First-principles data

With r2SCAN meta-GGA, we obtain for Y$_4$N$_3$ [Pm$\bar{3}$m] a total magnetic moment per atom of 0.00 μ_B/atom.

With r2SCAN meta-GGA, we obtain for MnTiN2 [P3m1] a net magnetization after relaxing the spin orientations of 0.00 T and a stabilisation of the most favourable collinear or non-collinear magnetic structure with respect to FM of 527 meV per magnetic atom.

With r2SCANh, we obtain for KNa$_2$BN$_2$ [I4/mmm] a calculated energy band gap of 3.13 eV.

Measurements on BaLaMn2O6 (A-site ordered perovskite, P4/mmm) find a Curie temperature of 330 K (powder, approximate; A-site ordered). With PBE+U linear response, Monte Carlo, we obtain for BaLaMn$_2$O$_6$ [Fm$\bar{3}$m] (transition: Curie) a Curie temperature from linear response of 535 K.